First-principles data

Task: estimate the EAM (force field) result for MgPd4Ag4 in I4/mmm.
Answer: mean atomic volume 16.4 Å³/atom